Experimentally, BP (sphalerite, low-temperature, F-43m) has a hole mobility of 70 cm²/(V s) (298 K).
Task: estimate the PBEsol on HSE06 bands + spin-orbit coupling result for wurtzite BP.
Answer: hole mobility along the c axis at 300 K 1655 cm² V⁻¹ s⁻¹